First-principles data

| Crystal | Method | Remark | lg(k$_{des}$/s⁻¹) at T = 200 °C | lg(k$_{des}$/s⁻¹) at T = 300 °C | lg(k$_{des}$/s⁻¹) at T = 400 °C |
|---|---|---|---|---|---|
| CF$_{2}$O_ads on tungsten (110) | detailed balance with unit sticking on r2SCAN+rVV10//rev-vdW-DF2 | the same calculation in rev-vdW-DF2 missed its lab check on binding energies; some starts fell apart, so it may be short-lived | -0.3 | 2.7 | 4.7 |
| BI$_{3}$_ads on molybdenum (321) | detailed balance with unit sticking on rev-vdW-DF2 | this method missed its lab check on binding energies; an adsorbate has partly split; some starts fell apart, so it may be short-lived | -8.3 | -4.1 | -1.2 |
| CH$_{3}$NH$_{2}$ on Al-terminated RuAl(100) | detailed balance with unit sticking on rev-vdW-DF2 | this method missed its lab check on binding energies; the program warned about an electronic state | 5.6 | 7.5 | 8.7 |
| CH$_{3}$CH(CH$_{3}$)OH_ads on ruthenium (0001) | detailed balance with unit sticking on optB88-vdW//rev-vdW-DF2 | the same calculation in rev-vdW-DF2 missed its lab check on binding energies | 6.7 | 8.4 | 9.5 |